* [VO2F(OH)]⁻ anion in water, singlet tetrahedral complex: ωB97M-V/SMD//B3LYP-D4 with no outer waters HOMO energy -10.399 eV, LUMO energy (may be a diffuse state) 0.685 eV, continuum solvation energy -263.3 kJ/mol, dipole moment (about the center of mass) 3.96 D
* ionizing collision of an electron with a free GeF(NH2)2 molecule producing Ge(NH2)2 + F⁺ + 2e: r²SCAN-D4//ωB97X-D3(BJ) (remark: not checked against measurements) thermochemical threshold energy at 0 K 20.96 eV
* 4H-carborundum, complex formed by boron replacing silicon and boron replacing carbon, most stable configuration of each charge state: HSE06 (remark: not checked against measurements) transition level above valence band (0/-1) 1.46 eV, pressure coefficient of the transition level's height above the valence band (0/-1) -7 meV/GPa, pressure coefficient of the transition level's depth below the conduction band (0/-1) 10 meV/GPa
* amorphous In-Zn oxide (In:Zn = 1:1), 10 O atoms (those within 4 Å of the defect) at an O vacancy (charge +2; the missing O was bonded to 2 In and 2 Zn; nearest metals Zn at 2.1 Å, In at 2.3 Å, In at 2.5 Å, Zn at 3.0 Å and Zn at 3.1 Å): r2SCAN (remark: not checked against measurements; a learned potential made the glass; without the cell's charged background, about 0.2 eV higher per unit of positive charge) mean initial-state O 1s binding-energy shift (relative to the same atoms without the defect) 0.14 eV
* non-crystalline TiO2 with 4.1 surface OH groups per square nanometer, reaction Ru(tmm)(CO)3 → Ru(tmm)(CO)2* + CO (Ru(tmm)(CO)3 = tricarbonyl(trimethylenemethane)ruthenium) at a full inhibitor layer of pyridine (bound by pyridine + H* → C5H6N*; 1.4 per nm²), less one molecule per cell,, 1.46 nm² surface unit cell, gas-phase pressure of 10 Pa: transition-state theory on r²SCAN+rVV10 (remark: not checked against measurements; an unconfirmed saddle; one patch of a glass that a learned potential made; with estimated vibrations) log10 of the net rate per site in s⁻¹, ignoring competing reactions (150 °C) -14.3, log10 of the net rate per site in s⁻¹, ignoring competing reactions (250 °C) -11.7, log10 of the net rate per site in s⁻¹, ignoring competing reactions (350 °C) -10.0
* the gas-phase dissociative ionization e⁻ + Ge(NMe2)3 → Ge(NMe2)2 + NMe2⁺ + 2 e⁻: B2GP-PLYP-D3(BJ)//ωB97X-D3(BJ) (remark: not checked against measurements; a ground state's spin is unsure; the ion is taken intact, though it has a lower isomer) thermochemical threshold energy at 0 K 9.89 eV
* a-InGaZnO (In:Ga:Zn = 1:3:2), Ga atom (with a share of the trapped electrons; neighbours O at 1.84, 1.88 and 1.92 Å; nearest metal In at 2.65 Å; 4.57 Å from the defect) at interstitial H (charge -1; as a hydroxyl; nearest metals Ga at 2.4 Å, Zn at 2.5 Å, Zn at 2.5 Å, Zn at 2.7 Å and Ga at 2.7 Å): r2SCAN (remark: such values missed their lab check; a learned potential made the glass; metals trap two of the electrons, and in HSE06 such forms are almost never as stable as charge +1; includes a lasting rearrangement of the glass; the sign means little, as η is near 1) quadrupole coupling C_Q of ⁷¹Ga 12.1 MHz, field-gradient asymmetry η 0.95
* ZrO2 + 9.38 at.% Ce (cation basis), orthorhombic Pbca, antipolar, fully relaxed, single Zr29Ce3O64 SQS: r²SCAN+rVV10 mean Bader charge of Ce 2.41 e, mean Bader charge of Zr 2.69 e, mean Bader charge of O -1.33 e
* wurtzite AlN with La on 8.33% of the cation sites, (0001) film at -2% biaxial strain, one quasi-random Al44La4N48 cell, single domain: r²SCAN+rVV10 (remark: not checked against measurements) elastic constant C11 365 GPa, elastic constant C12 163 GPa, elastic constant C13 115 GPa, elastic constant C33 378 GPa, elastic constant C44 90 GPa
* reaction WO2Br2(g) → WOBr2(g) + O(g): CCSD(T)//ωB97X-D3(BJ) (remark: not checked against measurements; some of this molecule's thresholds have a large triples correction; a ground state's spin is unsure) bond dissociation energy at 0 K 7.07 eV
* pristine Cu(111), reaction Zr(NMe2)4 → Zr(NMe2)3* + NMe2* (Zr(NMe2)4 = tetrakis(dimethylamido)zirconium), 0.88 nm² supercell: rev-vdW-DF2//r²SCAN+rVV10 (remark: r2SCAN+rVV10 missed its lab check on barriers; crowded by its periodic images) activation barrier (from the adsorbed state) 0.57 eV, transition-state energy (relative to the separated reactants) -0.86 eV
* gaseous CH2=NH, name: methanimine: binary-encounter-Bethe (BEB) theory on Hartree-Fock orbitals with an ωB97M-V threshold (remark: not checked against measurements) total electron-impact ionization cross section at 100 eV 4.61 Å², total electron-impact ionization cross section at 200 eV 3.73 Å², total electron-impact ionization cross section at 500 eV 2.22 Å², total electron-impact ionization cross section at 1000 eV 1.35 Å²
* substitutional Ni on Al sites at the Σ27 (1 -4 1)/(-11 -4 5) asymmetric grain boundary (35.4°) of CsCl-type NiAl, lowest-energy candidate structure, antisites per unit area: 3.83 nm⁻²: PBEsol (remark: not checked against measurements) segregation energy from a substitutional site in bulk NiAl (negative if bound) (mean per antisite atom) -0.60 eV
* a-InGaZnO (In:Ga:Zn = 1:1:2), In atom (bonded to 6 O at 2.11 to 2.48 Å), defect-free quenched configuration #6: LAK on r²SCAN geometries (remark: such values missed their lab check, which had only other elements; a learned potential made the glass) quadrupole coupling C_Q of ¹¹⁵In 200 MHz
* gaseous SiCl2(PH3): PBE0-D3(BJ) Si-Cl distance (centre to ligand) 2.146 Å, Si-P distance (centre to ligand) 2.457 Å, intrinsic atomic orbital charge on the central Si 0.39 e, Bader charge on the central Si 1.42 e
* otherwise H-passivated Ge(001)-2×1 surface, reaction SiH2I2(g) → SiH2I* + I* (dissociative adsorption) at the two atoms of one dimer (bare Ge and bare Ge), 2.56 nm² surface cell: transition-state theory on rev-vdW-DF2//r²SCAN+rVV10 (remark: r2SCAN+rVV10 missed its lab check on barriers) log10 of the rate of crossing the barrier in s⁻¹ (from the gas at 1 Torr, per free site, 300 °C) 2.8, log10 of the rate of crossing the barrier in s⁻¹ (from the gas at 1 Torr, per free site, 400 °C) 2.4, log10 of the rate of crossing the barrier in s⁻¹ (from the gas at 1 Torr, per free site, 500 °C) 2.2, log10 of the rate constant of crossing the barrier in s⁻¹ (from the adsorbed state, 300 °C) 10.3, log10 of the rate constant of crossing the barrier in s⁻¹ (from the adsorbed state, 400 °C) 10.5, log10 of the rate constant of crossing the barrier in s⁻¹ (from the adsorbed state, 500 °C) 10.7
* B substituting for Al at the 180° domain wall on (21-30) in wurtzite AlN, IDB* structure, kink-kink separation 2.5 cells, kink-mediated wall motion using the existing kinks, defect charge state q = 0, areal density 1/(123 Å²) on the wall: LDA on r²SCAN+rVV10 geometries (remark: not checked against measurements) barrier for the wall to step through the defect (easier direction) 1.286 eV, barrier for the wall to step through the defect (harder direction) 1.286 eV, highest overall climb for the wall to pass the defect (easier direction) 1.645 eV, highest overall climb for the wall to pass the defect (harder direction) 1.646 eV, barrier for the same area of wall without the defect 1.448 eV
* nitrided 4H-SiC/SiO2 stack with (0001) and (000-1) interfaces, N atom (bonded to 3 Si at 1.77 to 1.82 Å; 1.0 Å into the 4H-SiC from the interface at the C face (000-1) of 4H-SiC) in a stack: HSE06 ΔSCF (remark: atoms' shifts narrowly missed their lab check; one small model of the interface) core-level N 1s binding energy (from the valence band maximum of 4H-SiC, calibrated to one measured line) 396.30 eV
* monoclinic (P21/c) Hf0.5Zr0.5O2 with Gd on 12.5% of the cation sites, Ti on 6.25% of the cation sites and compensating vacancies on 3.12% of the O sites, stress-free, one quasi-random Hf13Zr13Gd4Ti2O62 cell: r²SCAN+rVV10 mean static permittivity (at fixed strain) 19.9, lowest principal static permittivity (at fixed strain) 15.9, middle principal static permittivity (at fixed strain) 20.3, highest principal static permittivity (at fixed strain) 23.6
* (2×1)-reconstructed Si(100) surface with one H per dimer atom, of which 5.1 per nm² are then replaced with F, recoil ejection of SiF from the surface, SiF group with 3 Si–Si bonds to the solid and its Si at 1.52 Å below the outermost atom, launched as a whole along the outward normal, 1.18 nm² surface cell, T = 0 K: HSE06 on r²SCAN geometries (remark: the same calculation in r2SCAN missed its lab check on differences between elements' cohesive energies) frozen-atom removal energy (to take neutral SiF far away with every atom frozen) 6.40 eV
* T-phase (P4mm) PbTiO3 (001) layer between two grounded Pt (001) contacts, 25 cation planes thick, ending in TiO2, fcc Pt strained to fit the film, abrupt single-domain model, planes counted from the interface that the polarization points away from: r²SCAN+rVV10 (remark: not checked against measurements) density of states at the Fermi level in cation plane 25 0.28 per eV per cation
* bare Mo(110), C atom (bonded to H and 2 O, and to Mo of the surface) of intact adsorbed HCOOH, coverage 0.89 per nm²: RPBE ΔSCF on r²SCAN+rVV10 geometries (remark: not checked against measurements) core-level C 1s binding-energy shift (relative to C bonded to H and 2 O in gaseous HCOOH, after adding the adsorbate-free surface's work function) -4.84 eV
* an isolated pair of neutral Ni and Cs atoms, lowest electronic state found, classical scattering by the repulsive part of the potential, Cs striking Ni at rest, by laboratory energy: scalar-relativistic r²SCAN (remark: not checked against measurements) nuclear stopping cross section (at 326 eV) 590 eV Å², nuclear stopping cross section (at 979 eV) 1150 eV Å², nuclear stopping cross section (at 3264 eV) 2170 eV Å², nuclear stopping cross section (at 9793 eV) 3450 eV Å²
* reaction SiC* → C* + Si* on Si-terminated TaSi2(10-12): harmonic transition-state theory on rev-vdW-DF2 (remark: this method missed its lab check on barriers; the surface itself rearranges; the saddle has no imaginary mode on a rigid slab) log10 of the backward rate constant in s⁻¹ (300 °C, per site at unit coverages) 10.5
* reaction IrF2Cl(g) → IrFCl(g) + F(g): ωB97M-V//ωB97X-D3(BJ) (remark: not checked against measurements) bond dissociation energy at 0 K 3.26 eV
* Rh lattice-matched in-plane to an Pt(100) substrate, 3 monolayers: r²SCAN+rVV10 (remark: the program warned about an electronic state) work function 5.12 eV, shortest distance from the first layer to substrate Pt 2.74 Å, Bader charge per atom of the first layer 0.10 e, magnitude of the top layer's Hirshfeld spin moment per atom 0.14 μB, top layer's d-band centre relative to the Fermi level -1.64 eV
* thermal ALD of Al3Ta on Al-terminated Al3Ta(110) from TaCp(CO)4, then AlH3(N(CH3)3), doses: 10 Pa for 2 s then 100 Pa for 10 s, with 5 s purges: a mean-field microkinetic model on optB88-vdW//rev-vdW-DF2 (worse than guessing on published processes) (remark: this model missed its lab check; the model has no sink for the precursor's carbon, so any that stays limits growth; saturation is unsure, as dense layers rebuild the surface; the cycles deposit an excess of the co-reactant's metal; the co-reactant alone keeps depositing its own metal) net Al growth per cycle (400 °C) 300000 atoms/nm², net Ta growth per cycle (400 °C) 0.00 atoms/nm²
* 2H-tungsten(IV) sulfide in #194, tantalum at an interstitial site: HSE06 (remark: a lower state may be missing; spin-orbit coupling matters here, and is left out; less sure for a partly filled d or f shell; a charge may not be stable; this method missed its lab check) transition level above valence band (0/-1) 1.52 eV, transition level below conduction band (0/-1) 0.07 eV
* bimolecular gas-phase exchange SnCl4 + Si2H6 → SnHCl3 + SiH3SiH2Cl: ωB97X-D3(BJ) reaction entropy at 298 K and 1 bar 27.8 J/(mol K), zero-point contribution to the reaction enthalpy 0.7 kJ/mol
* gaseous Pt(SiH3)Cl(CO)2: ωB97X-D3(BJ) dipole moment 3.80 D
* bare Ru(0001), MoO2Cl2 adsorbed on a full inhibitor layer of aniline (bound by aniline → C6H6N* + ½ H2; 1.9 per nm²), less one molecule per cell,, 1.57 nm² cell: r²SCAN+rVV10 (remark: not checked against measurements) molecular adsorption energy (negative if bound) -3.11 eV
* amorphous Al2O3 with 7.2 OH per nm², GeH4 adsorbed, 1.11 nm² cell, gas at 10 Pa: transition-state theory on optB88-vdW//r²SCAN+rVV10 (remark: not checked against measurements; includes a surface proton's move; one patch of a glass that a learned potential made; the slab has a lower form) log10 of the equilibrium fractional coverage by the intact molecule, ignoring reactions (250 °C) -7.0